Calculated properties

r2SCAN+rVV10 gives magnesium-doped tetragonal Hf0.5Zr0.5O2 (space group P42/nmc) with Mg on 6.25% of its cation sites and compensating vacancies on 3.12% of its O sites (in-plane lattice fixed to the polar phase's (111) plane at +2% biaxial strain, most stable orientation of this phase, one Hf15Zr15Mg2O62 special quasirandom structure) (remark: the tetragonal cell is distorted, and is tetragonal only on average) a volume per cation site of 33.59 Å³ and a mean in-plane stress (positive if tensile) of 3.9 GPa.
r2SCAN+rVV10 gives polar orthorhombic (Pca21) ZrO2 with V on 12.5% of the cation sites and compensating vacancies on 3.12% of the cation sites (stress-free, one quasi-random Zr27V4O64 cell, uniform polarization reversal through the tetragonal structure) (remark: the tetragonal structure is distorted) a volume per cation site (at the transition state) of 33.69 Å³ and a calculated band gap (at the transition state) of 1.99 eV.
r2SCAN+rVV10 gives layered hexagonal AlN constrained to remain unbuckled with Sc/(total cations) = 33.3% and the dopants filling entire cation rows along the c direction (supercell of Al32Sc16N48, σ_ij = 0 for all components) a volume per cation site of 21.86 Å³ and a c/a ratio of 1.263.
r2SCAN+rVV10 predicts that h-BN-like Al0.67Sc0.33N with 16.7% La substitution on the cation sublattice, layers constrained to be planar (fully relaxed, single Al24Sc16La8N48 SQS) has a volume per cation site of 25.51 Å³ and a c/a ratio of 1.248.
r2SCAN+rVV10 predicts that gallium-doped Hf0.5Zr0.5O2 in the polar Pca2_1 phase, Ga on 6.25% of cation sites with compensating V_O on 1.56% of O sites ((111) film, 0% biaxial strain, one Hf15Zr15Ga2O63 SQS, lowest-barrier unconstrained switching path found, 32 f.u.) has a volume per cation site (at the transition state) of 33.56 Å³ and a calculated band gap (at the transition state) of 4.08 eV.
r2SCAN+rVV10 predicts that antipolar orthorhombic (Pbca) HfO2 with Si on 6.25% of the cation sites (clamped to the polar phase's (001) plane at -3% biaxial strain, in its own lowest orientation, one quasi-random Hf30Si2O64 cell) has a volume per cation site of 32.23 Å³ and a mean in-plane stress (positive if tensile) of -2.5 GPa.
r2SCAN+rVV10 gives the polar Pca2₁ phase of ZrO2 with 6.25 cat.% Si ((111) thin film, in-plane biaxial strain -1%, one Zr30Si2O64 quasirandom supercell, homogeneous ferroelectric switching along the polar/spacer layer-exchange path) a volume per cation site (at the transition state) of 33.64 Å³ and a calculated band gap (at the transition state) of 4.61 eV.
r2SCAN+rVV10 predicts that strontium-doped ZrO2 in the polar Pca2_1 phase, Sr on 3.12% of cation sites with compensating V_O on 1.56% of O sites ((111) growth plane, +3% biaxial strain, disorder represented by a single quasi-random Zr31SrO63 supercell) has a volume per cation site of 35.22 Å³, a mean polar displacement of the anions from their fluorite sites of 0.227 Å and a mean in-plane stress (positive if tensile) of 7.5 GPa.